Simulation summary

RbBF4 (Imm2) by r2SCAN meta-GGA -> magnetic moment 0.00 μB/atom
HgCsIBr2 (No. 25) by r2SCAN+rVV10 -> magnetic moment 0.00 μB/atom
SrCuAsN (P4/nmm) by r2SCAN meta-GGA -> magnetic moment 0.00 μB/atom
monoclinic fergusonite-type holmium niobate by r2SCAN meta-GGA (remark: 4f moments left out) -> magnetic moment 0.00 μB/atom
CICl4 (I4/mmm) by r2SCAN+D4 -> magnetic moment 0.00 μB/atom
HfTe2O6 (No. 143) by DFT-LDA -> magnetic moment 0.00 μB/atom
UAlO3 (No. 221) by r2SCAN+U -> magnetic moment 0.00 μB/atom
AlB2-type Al2Th by DFT (PBEsol) -> magnetic moment 0.00 μB/atom
Re12Zr2P7 (No. 174) by DFT (PBEsol) -> magnetic moment 0.00 μB/atom
SnBaK2Te4 (No. 121) by r2SCAN meta-GGA -> magnetic moment 0.00 μB/atom
Cd2Pd2Sr (No. 62) by r2SCAN meta-GGA -> magnetic moment 0.00 μB/atom
lead chlorobromide (PbBrCl) (No. 216) by r2SCAN meta-GGA -> magnetic moment 0.00 μB/atom
Pb2Li2O5 (No. 12) by r2SCAN meta-GGA -> magnetic moment 0.00 μB/atom
Ba5Sb2O2 (No. 123) by r2SCAN meta-GGA -> magnetic moment 0.00 μB/atom
Ti4CaBa3O12 (No. 8) by r2SCAN meta-GGA -> magnetic moment 0.00 μB/atom
LiLaSe2 (I41/amd) by r2SCAN+rVV10 -> magnetic moment 0.00 μB/atom
PbSr2Na2O5 (No. 2) by r2SCAN meta-GGA -> magnetic moment 0.00 μB/atom
NBT (NaBiTi2O6) (No. 6) by DFT (PBEsol) -> magnetic moment 0.00 μB/atom
Ag11Pd4K3 (No. 191) by r2SCAN meta-GGA -> magnetic moment 0.00 μB/atom
SrB2Se2S2 (No. 9) by r2SCAN meta-GGA -> magnetic moment 0.00 μB/atom
HgLi9 (No. 166) by DFT (PBEsol) -> magnetic moment 0.00 μB/atom
SnSiO4 (No. 141) by HSE06 hybrid DFT -> magnetic moment 0.00 μB/atom
NbMg2N3 (No. 2) by r2SCAN meta-GGA -> magnetic moment 0.00 μB/atom
ZnCuSmGe2 (No. 129) by r2SCAN meta-GGA (remark: 4f moments left out) -> magnetic moment 0.00 μB/atom
potassium disilicate (K2Si2O5) (No. 15) by r2SCAN+rVV10 -> magnetic moment 0.00 μB/atom
IrTiP (No. 216) by r2SCAN+rVV10 -> magnetic moment 0.00 μB/atom
Ta2Si2CN4 (No. 187) by r2SCAN+rVV10 -> magnetic moment 0.00 μB/atom
Tc2HfSb (No. 225) by r2SCAN meta-GGA -> magnetic moment 0.00 μB/atom
NaLi3Zr2N4 (P-3m1) by r2SCAN meta-GGA -> magnetic moment 0.00 μB/atom
CsLuCdTe2Se (Cmcm) by r2SCAN+rVV10 -> magnetic moment 0.00 μB/atom
NiMgGe (No. 129) by r2SCAN+rVV10 -> magnetic moment 0.00 μB/atom
Al3AuRu2 (No. 123) by r2SCAN meta-GGA -> magnetic moment 0.00 μB/atom